{"compound": "Co3Si", "system": "(100) film, about 8 Å thick", "method": "HSE06", "calculated bandgap [eV]": 0.00}
{"compound": "IrRhCoCu", "space_group": "P3m1", "system": "(11-20) surface, 4.0 Å film", "method": "r2SCAN", "net magnetization [μB per atom]": 0.93}